Simulation summary

At the r2SCAN level, trigonal Cd3SSeTe in P3m1 shows a density of states within about 0.2 eV of the Fermi level of 0.153 states/eV per atom.
At the MS2 level, trigonal Mo3TiCN3 in P3m1 (shear strain of +1.12% between the [1-100] and [0001] directions) shows a density of states within about 0.2 eV of the Fermi level of 0.311 states/eV per atom.
According to r2SCAN, trigonal MoWCr2N4 in P3m1 (-1% equibiaxial strain in (0001)) has a density of states within about 0.2 eV of the Fermi level of 0.509 states/eV per atom.
According to r2SCAN, tetragonal Ta3Si5 in P4/mmm has a density of states within about 0.2 eV of the Fermi level of 0.736 states/eV per atom.
At the PBEsol level, MoAg in Cmmm (-1.6% biaxial strain in the (001) plane) shows a density of states within about 0.2 eV of the Fermi level of 0.639 states/eV per atom, a mean Fermi velocity of 5.728 10⁵ m/s, an energy relative to the unstrained cell of 10.32 meV/atom and a mean in-plane stress, positive in tension of -6.681 GPa.
According to PBEsol, rocksalt titanium nitride in Fm-3m has a density of states within about 0.2 eV of the Fermi level of 0.419 states/eV per atom and a mean Fermi velocity of 7.113 10⁵ m/s.
At the LDA level, tetragonal NiPtFe2 in P4/mmm shows a density of states within about 0.2 eV of the Fermi level of 0.709 states/eV per atom, a mean Fermi velocity of 3.962 10⁵ m/s, a spin polarisation near the Fermi level of -24.11 % and a largest spin moment on one atom of 2.676 μB.
According to r²SCAN+rVV10, monoclinic MoTiHf2Si4 in Pm has a density of states within about 0.2 eV of the Fermi level of 0.462 states/eV per atom.
At the PBE level, hexagonal V2CuAuSe4 in P-6m2 (at a pressure of 5 GPa) shows a density of states within about 0.2 eV of the Fermi level of 0.437 states/eV per atom.
At the PBE+rVV10L level, hexagonal dicobalt silicide (Co2Si) in P-62m (at a pressure of 5 GPa) shows a density of states within about 0.2 eV of the Fermi level of 0.837 states/eV per atom, a spin polarisation near the Fermi level of -42.74 % and a largest spin moment on one atom of 1.011 μB.
According to r2SCAN, tetragonal SnNbPb2O6 in I4/m (keeping the Ba2NbSnO6 lattice) has a density of states within about 0.2 eV of the Fermi level of 0.148 states/eV per atom.
According to PBEsol, tetragonal NbBiSr2O6 in P4/mmm (keeping the Sr2InNbO6 lattice) has a density of states within about 0.2 eV of the Fermi level of 0.229 states/eV per atom.
At the PW91 level, rhombohedral Pd3Co3Fe2 in R-3m shows a density of states within about 0.2 eV of the Fermi level of 0.959 states/eV per atom, a spin polarisation near the Fermi level of -71.67 % and a largest spin moment on one atom of 2.990 μB.
According to LAK, tetragonal tungsten disilicide (under uniaxial strain of -3% in the [100] direction, other dimensions fixed) has a density of states within about 0.2 eV of the Fermi level of 0.071 states/eV per atom, an energy relative to the unstrained cell of 18.18 meV/atom and a uniaxial stress, positive in tension of -14.84 GPa.
At the PBEsol level, cubic ZnAuNiRh in F-43m shows a density of states within about 0.2 eV of the Fermi level of 1.067 states/eV per atom, a mean Fermi velocity of 1.801 10⁵ m/s, a spin polarisation near the Fermi level of -58.74 % and a largest spin moment on one atom of 0.450 μB.
According to WC, orthorhombic W6TaTi in Pmmm (-0.8% equibiaxial strain in (001)) has a density of states within about 0.2 eV of the Fermi level of 0.496 states/eV per atom.
At the PBE level, rhombohedral BaHfPBi in R3m shows a density of states within about 0.2 eV of the Fermi level of 0.428 states/eV per atom and a mean Fermi velocity of 4.950 10⁵ m/s.
According to revPBE, WMoN2 in P-3m1 (-1% biaxial strain in the (11-20) plane) has a density of states within about 0.2 eV of the Fermi level of 0.423 states/eV per atom and a mean Fermi velocity of 7.501 10⁵ m/s.
According to r2SCAN, fcc chromium has a density of states within about 0.2 eV of the Fermi level of 1.713 states/eV per atom and a mean Fermi velocity of 3.197 10⁵ m/s.
According to PBE, orthorhombic ordered Ta0.5Nb0.5O2 in Cmmm (at a pressure of 9 GPa) has a density of states within about 0.2 eV of the Fermi level of 0.483 states/eV per atom.
According to LAK, trigonal MoW2Nb3 in P3m1 ([11-20] axis strained uniaxially by +1.6%) has a density of states within about 0.2 eV of the Fermi level of 0.706 states/eV per atom.
At the PBEsol level, hexagonal rhodium monotelluride (RhTe) in P63mc shows a density of states within about 0.2 eV of the Fermi level of 0.633 states/eV per atom, a shear modulus (Hill average) of 11.56 GPa, a Young's modulus (Hill average) of 32.87 GPa and an energy relative to the P63/mmc structure of 294.5 meV/atom.
At the rev-vdW-DF2 level, hexagonal WNbS2Te2 in P-6m2 (-3.6% biaxial strain parallel to (0001), zero out-of-plane strain) shows a density of states within about 0.2 eV of the Fermi level of 0.575 states/eV per atom, an energy relative to the unstrained cell of 34.43 meV/atom and a mean in-plane stress, positive in tension of -7.716 GPa.
According to r2SCAN, tetragonal PtCoSi2 in P4mm (remark: doubtful) has a density of states within about 0.2 eV of the Fermi level of 0.449 states/eV per atom.